compound & case & functional & remark & calculated second-lowest minority-spin in-gap impurity band, mean energy above the VBM [eV] & calculated bottom of the second-lowest minority-spin impurity band in the forbidden gap, referenced to the valence band top [eV] & calculated E$_{top}$ − E$_{VBM}$ of the second-lowest minority-spin impurity band in the gap [eV] & filling fraction of the second-lowest in-gap impurity band in the minority-spin channel [%] & localization on Be of the next-to-lowest minority-spin impurity band in the gap [%] & neighbor-atom character around Be of the second-lowest in-gap impurity band in the minority-spin channel [%] \\
\hline
4H polytype of SiC (P6₃mc) with beryllium substituted for 6.25% of its carbon atoms (3.0×10²¹ dopants per cm³) & periodic array of neutral dopants, site beside 4 Si (quasi-cubic), at the undoped r2SCAN lattice, site symmetry 3m, no spin-orbit coupling & HSE06 on r²SCAN geometries & not checked against measurements; another form is close in energy, and other methods may prefer it; the valence band edge is ill-defined & 1.08 & 0.81 & 2.72 & 78 & 30 & 33 \\